Simulation summary

Q: What does r2SCAN ΔSCF on r2SCAN+rVV10 geometries give for a Cl atom (bonded to Mo, and to Si of the surface; one of 4 alike) of intact adsorbed MoCl5 on clean (100) surface of silicon with p(2×2) ordering of buckled dimers (surface concentration Γ = 0.85 nm⁻²) (remark: not checked against measurements; may be in another magnetic state; at best metastable, as a reacted form is lower)?
A: The initial-state contribution to the chlorine 2p3/2 chemical shift from chlorine bonded to hydrogen in HCl vapour is 1.10 eV.